r²SCAN+rVV10 predicts that an O atom (bonded to C; one of 2 alike) of intact adsorbed CoCp(CO)2 on bare (110) face of NiAl (coverage 1.08 per nm²) has a bond length O-C of 1.18 Å and a height above the adsorbate-free surface's top heavy atom of 2.6 Å. PW6B95-D3(BJ)//ωB97X-D3(BJ) gives an intermediate of the gas-phase ligand exchange RhCp(CO)2 + AlH3 → RhH(CO)2 + AlH2Cp (singlet, with both the old and the new bonds, off the path) (remark: not checked against measurements) an enthalpy at 298 K relative to the separated reactants of -55.2 kJ/mol. r2SCAN gives a Pd dopant on a Hf site (Pd_Hf) in monoclinic HfO₂ (net spin 1 μB at charge +1 and 0 μB at charge 0) (remark: one charge would lose its carrier to a band; the host itself traps this carrier about as well; this method missed its lab check) a transition level above valence band (+1/0) of -0.08 eV and a transition level below conduction band (+1/0) of 4.67 eV. r²SCAN+rVV10 gives H2 adsorbed on AlN(0001), with NH2 on three in four of the top Al atoms and NH3 on the rest, carrying the product of Mo(CO)6 → Mo(CO)5* + CO (1.00 nm² cell) (remark: the polar slab has an unscreened field) a shortest distance from the molecule's H to the surface's H of 2.68 Å and a net Bader charge of the adsorbed molecule of 0.00 e. ωB97M-V//ωB97X-D3(BJ) predicts that the gas-phase dissociation CH2tBu⁺ (rearranged) → tBu + CH2⁺ (parent molecule: neopentyl radical) (remark: not checked against measurements) has a dissociation energy at 0 K of 7.94 eV. r2SCAN predicts that an O atom (bonded to 5 Zn; to 4 Zn without the defect; 2.84 Å from the defect) at interstitial H (charge -1; as H on metal; nearest metals Zn at 1.7 Å, Zn at 1.7 Å, Zn at 2.6 Å, Zn at 2.6 Å and Zn at 2.7 Å) in a-InZnO (In:Zn = 1:3) (remark: not checked against measurements; a learned potential made the glass; usually not the lowest form at this charge; without the cell's charged background, about 0.2 eV higher per unit of positive charge; with the core hole its sign may differ) has an initial-state O 1s binding-energy shift (relative to its element's mean in the defect-free film) of -0.10 eV and an initial-state O 1s binding-energy shift (relative to the same atom without the defect) of -0.12 eV. binary-encounter-Bethe (BEB) theory on Hartree-Fock orbitals with an ωB97M-V threshold predicts that gaseous Ga(NCO)3 (name: tris(isocyanato)gallium) (remark: not checked against measurements) has a peak total electron-impact ionization cross section of 13.8 Å² and an electron energy at the peak of the ionization cross section of 98 eV. B2GP-PLYP-D3(BJ)//ωB97X-D3(BJ) gives the gas-phase dissociative ionization e⁻ + BuPO3H2 → CH3CH2CH2CH2P(O)OH⁺ + OH + 2 e⁻ (parent molecule: butylphosphonic acid) (remark: not checked against measurements) a thermochemical threshold energy at 0 K of 12.12 eV. transition-state theory on r²SCAN+rVV10 predicts that the reaction [C4H9S]* + Ru(tmm)(CO)3 → [C4H9S]Ru(tmm)(CO)2* + CO (Ru(tmm)(CO)3 = tricarbonyl(trimethylenemethane)ruthenium) at a full inhibitor layer of butanethiol (bound by BuSH → C4H9S* + ½ H2; 6.1 per nm²) on bare Co(0001) surface (1.47 nm² cell, gas at 10 Pa) (remark: not checked against measurements; from a constrained structure, not a true saddle; the final products' energy is unknown; with estimated vibrations) has a log10 of the net rate per site in s⁻¹, ignoring competing reactions (150 °C) of -84.0, a log10 of the net rate per site in s⁻¹, ignoring competing reactions (250 °C) of -68.2 and a log10 of the net rate per site in s⁻¹, ignoring competing reactions (350 °C) of -57.4. r²SCAN+rVV10 gives the removal of one surface atom as H2O(g) on initially clean monoclinic ZrO₂(1̄11) with 3.0 HF per nm² adsorbed (1.33 nm² cell) (remark: not checked against measurements; a rebuilt layer, which a real surface needn't reach; an upper bound) a removal energy (at the easiest site found, with any ligands taken from the surface) of 1.27 eV. B2GP-PLYP-D3(BJ)//ωB97X-D3(BJ) predicts that gaseous MoMe3 (name: trimethylmolybdenum) (remark: not checked against measurements) has a vertical ionization energy of 7.62 eV, an adiabatic ionization energy of 7.40 eV and a vertical electron affinity of 0.05 eV. r²SCAN ΔSCF on HSE06 geometries predicts that the mean line of the regular O atoms inside the amorphous SiO2 in a stack of SiO₂/4H-SiC(11̄00) (remark: one small model of the interface) has a core-level O 1s binding energy (from the valence band maximum of 4H-SiC, calibrated to one measured line) of 531.18 eV.